| formula | space group | functional | remark | E$_{f}$ [eV atom⁻¹] |
|---|---|---|---|---|
| SnPbGeSiO8 | Pmmm | MACE-MPA-0 (machine-learned potential) | - | -1.64 |
| AlScAs$_{2}$ | #166 | PET-OMAD-S (machine-learned potential) | - | -0.75 |
| W2TeSSe2 | Pm | LDA | doubtful: it includes the strain energy of another functional's geometry | -0.53 |
| Re$_{8}$Ti$_{3}$Zr | #156 | AM05 | doubtful: it includes the strain energy of another functional's geometry | -0.21 |